Computed values

Ga interstitial near the amorphous Al$_{2}$O$_{3}$/amorphous InGaZn$_{4}$O$_{7}$ interface, 1.0 Å into amorphous InGaZn$_{4}$O$_{7}$ from interface 1, bonded to 5 O at charge +3 and to 3 O + 1 Zn at charge +1 by HSE06 (remark: one site in one model; shallow levels aren't counted; includes a wider rearrangement of the stack; the defect moves or rebonds away from this site) → stable charge state across the a-InGaZn$_{4}$O$_{7}$ band gap 3 e